DFT results

a dielectric-dependent hybrid + SOC gives an Ag0.5K0.5NbO3/KTaO3 heterostructure (substrate: KTaO3(001)) (remark: this method failed a lab check: barrier for electrons) an electron barrier from the first layer into the second of 0.600 eV. HSE06 + SOC gives an InP0.6875As0.3125/Al0.3125In0.6875P heterostructure (substrate: Al0.3125In0.6875P(001)) an electron barrier from the first layer into the second of 0.590 eV, a hole barrier from the first layer into the second of 0.469 eV, a calculated first layer's gap of 1.04 eV and a calculated second layer's gap of 2.10 eV. a dielectric-dependent hybrid + SOC gives a Pb0.5Ca0.5TiO3/NaSbO3 heterostructure (substrate: LSAT(001)) (remark: this method failed a lab check: barrier for electrons) an electron barrier from the first layer into the second of -1.00 eV. a dielectric-dependent hybrid + SOC gives CaSnO3/PbTi0.25Ge0.75O3 on SrHf0.25Ti0.75O3(001) (remark: this method failed a lab check: barrier for electrons) an electron barrier from the first layer into the second of -0.756 eV. HSE06 + SOC predicts that an In0.375Ga0.625As0.875Sb0.125/Al0.5625Ga0.4375As0.4375Sb0.5625 heterostructure (substrate: InP(001)) has an electron barrier from the first layer into the second of 0.988 eV, a hole barrier from the first layer into the second of -0.0403 eV, a calculated first layer's gap of 0.502 eV and a calculated second layer's gap of 1.45 eV. HSE06 + SOC predicts that a ZnSe/Zn0.875Mg0.125S0.25Se0.75 heterostructure (substrate: GaAs(001)) has an electron barrier from the first layer into the second of 0.0353 eV, a hole barrier from the first layer into the second of 0.205 eV, a calculated first layer's gap of 2.32 eV and a calculated second layer's gap of 2.56 eV. HSE06 + SOC predicts that an InP0.25As0.75/Al0.5In0.5As heterostructure (substrate: InP(001)) has an electron barrier from the first layer into the second of 0.576 eV, a hole barrier from the first layer into the second of 0.283 eV, a calculated first layer's gap of 0.570 eV and a calculated second layer's gap of 1.43 eV. a dielectric-dependent hybrid + SOC gives a NaSbO3/AgSbO3 heterostructure (substrate: LSAT(001)) (remark: this method failed a lab check: barrier for electrons) an electron barrier from the first layer into the second of -1.04 eV. HSE06 + SOC gives ZnTe/MgSe on Zn0.03Cd0.97S(001) an electron barrier from the first layer into the second of -0.488 eV, a hole barrier from the first layer into the second of 2.00 eV, a calculated first layer's gap of 2.02 eV and a calculated second layer's gap of 3.53 eV. HSE06 + SOC gives a Ga0.625In0.375As/In0.125Al0.8125Ga0.0625As0.8125P0.1875 heterostructure (substrate: In0.25Ga0.75As(001)) an electron barrier from the first layer into the second of 0.534 eV, a hole barrier from the first layer into the second of 0.509 eV, a calculated first layer's gap of 0.770 eV and a calculated second layer's gap of 1.81 eV. HSE06 + SOC predicts that a Ga0.6875In0.3125As/GaSb0.25As0.75 heterostructure (substrate: In0.25Al0.75As(001)) has an electron barrier from the first layer into the second of 0.277 eV, a hole barrier from the first layer into the second of -0.229 eV, a calculated first layer's gap of 0.801 eV and a calculated second layer's gap of 0.849 eV. a dielectric-dependent hybrid + SOC predicts that an AgNbO3/NaSbO3 heterostructure (substrate: CaTiO3(001)) (remark: this method failed a lab check: barrier for electrons) has an electron barrier from the first layer into the second of -0.0565 eV.